{"compound": "Mg2CdHgTe4", "space_group": "Cm", "method": "PET-OMat-S (machine-learned potential)", "min. optical phonon freq. at Γ (imag. as negative) [cm-1]": 23.85}
{"compound": "intermetallic Ba₄HgCdSn₂", "space_group": "R3̄m", "method": "PBE", "min. optical phonon freq. at Γ (imag. as negative) [cm-1]": 31.33}
{"compound": "C1 Mo2 N1 Ti2", "space_group": "I4̄m2", "method": "PET-OMAD-S (machine-learned potential)", "min. optical phonon freq. at Γ (imag. as negative) [cm-1]": 135.4}
{"compound": "InVC2", "space_group": "R3m", "method": "PBEsol", "min. optical phonon freq. at Γ (imag. as negative) [cm-1]": 130.6}
{"compound": "ZnSnO3", "space_group": "C2/m", "method": "SevenNet-l3i5 (machine-learned potential)", "min. optical phonon freq. at Γ (imag. as negative) [cm-1]": 78.01}
{"compound": "silver copper sulfide AgCuS₂", "space_group": "P2₁/c", "method": "PET-OMat-S (machine-learned potential)", "remark": "doubtful: it relaxed to a cell whose proportions differ from the given one's by over 8%", "min. optical phonon freq. at Γ (imag. as negative) [cm-1]": 54.16}
{"compound": "lead tin selenide Pb₄SnSe₅", "space_group": "I4/mmm", "method": "PET-MAD-S 1.6 (machine-learned potential)", "min. optical phonon freq. at Γ (imag. as negative) [cm-1]": -65.72}
{"compound": "Co1 Ge1 Ni1 Si1", "space_group": "P4mm", "method": "LDA", "min. optical phonon freq. at Γ (imag. as negative) [cm-1]": 161.9}
{"compound": "intermetallic Ti₂Mo₅", "space_group": "C2/m", "method": "MACE-MPA-0 (machine-learned potential)", "min. optical phonon freq. at Γ (imag. as negative) [cm-1]": 132.6}
{"compound": "intermetallic Cu₂GaBi", "space_group": "P6̄m2", "method": "SevenNet-l3i5 (machine-learned potential)", "min. optical phonon freq. at Γ (imag. as negative) [cm-1]": 81.56}
{"compound": "Se1 Te4 Zn5", "space_group": "I4̄", "method": "PBEsol", "min. optical phonon freq. at Γ (imag. as negative) [cm-1]": 62.74}
{"compound": "zirconium titanium silicide ZrTiSi₂", "space_group": "Pmn2₁", "method": "PBEsol", "min. optical phonon freq. at Γ (imag. as negative) [cm-1]": 159.6}
{"compound": "intermetallic PtAg₃Cu₄", "space_group": "R3m", "method": "EAM (force field)", "min. optical phonon freq. at Γ (imag. as negative) [cm-1]": 29.02}
{"compound": "Al1 As3 In4 P2", "space_group": "I4̄m2", "method": "PBEsol", "min. optical phonon freq. at Γ (imag. as negative) [cm-1]": 44.73}
{"compound": "Ge2 Sb1 V1", "space_group": "R3m", "method": "PET-MAD-S 1.6 (machine-learned potential)", "min. optical phonon freq. at Γ (imag. as negative) [cm-1]": 79.59}
{"compound": "hafnium zirconium niobium nitride HfZrNbN₃", "space_group": "I4mm", "method": "PET-OMat-S (machine-learned potential)", "min. optical phonon freq. at Γ (imag. as negative) [cm-1]": 116.4}